First-principles data

ordered Zr<sub>5</sub>Mo<sub>0.5</sub>W<sub>0.5</sub> (P-1, #2) was studied in OFR2 (remark: doubtful: it includes the strain energy of another functional's geometry), where its ΔH<sub>f</sub> equals 0.04 eV atom⁻¹.

Ag<sub>2</sub>PbBaTe<sub>2</sub>F<sub>2</sub> (P4mm, #99) was studied in DFT (LDA), where its ΔH<sub>f</sub> equals -1.59 eV atom⁻¹.

Within SCAN+rVV10, Al<sub>3</sub>CuAs<sub>2</sub>S<sub>2</sub> (P-4m2, #115) is found to have a ΔH<sub>f</sub> of -0.76 eV atom⁻¹.

AlCrMo<sub>4</sub>N<sub>2</sub> (P-6m2, #187) was studied in RPA@r2SCAN (remark: doubtful: it includes the strain energy of another functional's geometry), where its ΔH<sub>f</sub> equals -0.05 eV atom⁻¹.

Within PET-OMAD-S (machine-learned potential), MoTa<sub>4</sub>S<sub>10</sub> (R3m, #160) (remark: doubtful: it includes the strain energy of another functional's geometry) is found to have a ΔH<sub>f</sub> of -1.09 eV atom⁻¹.

Within DFT-HSE06, Sn<sub>4</sub>Au<sub>3</sub> (R-3m, #166) is found to have a ΔH<sub>f</sub> of -0.03 eV atom⁻¹.

Al<sub>2</sub>Ga<sub>3</sub>InMn<sub>6</sub> (Cm, #8) was studied in SevenNet-l3i5 (machine-learned potential), where its ΔH<sub>f</sub> equals -0.13 eV atom⁻¹.

AlRh<sub>6</sub>Zr (P4/mmm, #123) was studied in DFT-r2SCAN, where its ΔH<sub>f</sub> equals -0.62 eV atom⁻¹.